Computed values

When the neutral point defect Si_{Ge} (site 2 of 2) in ordered Ge0.75Si0.25O2 (C2/m, monoclinic) (supercell of 36 atoms) is calculated with DFT-r2SCAN, the average outward breathing displacement of the defect's nearest neighbours is -0.073 angstrom and the maximum host-atom displacement is 0.086 angstrom.
When ordered Mg0.25Zn0.75O (P3m1, trigonal) is calculated with DFT-r2SCAN, the length of lattice vector a is 3.247 angstrom and the unit cell dimension c is 10.35 angstrom.
We ran PBE+D3(BJ) on an isolated sheet of Sn2GeS2Se4 (Cm, monoclinic) (1 monolayer) and found that its effective mass of electrons is 0.34 m_0.
We ran DFT (LDA) on Ag3NbTe3S (R3m, rhombohedral) and found that its atomic volume is 28.0 Å^3/atom.
When the (110) surface of W5Mo2 (C2/m) (12.9 Å film) is calculated with vdW-DF-C09, the vacuum work function is 4.24 eV.
Measurements on Fe0.5Co0.5 (B2, Pm-3m) find an ordered moment of 3 μB (for Fe, ordered alloy, approximate value, polarised neutron diffraction). We ran DFT-PBE on CoFe (R-3m, rhombohedral) and found that its electronic DOS in a window of about ±0.4 eV centered on the Fermi energy is 1.188 states/eV per atom, its spin polarisation near the Fermi level is -44.82 % and its maximum site-projected spin moment is 2.484 μB.
When ordered In0.75Ga0.25N (P-43m, cubic) is calculated with GFN1-xTB (tight binding), the atomic volume is 16.1 Å^3/atom.
We ran PET-OMAD-S (machine-learned potential) on the (010) facet of Si2GeC (Cm, monoclinic) (5.2-Å-thick slab) and found that its surface energy is 1.07 J m⁻².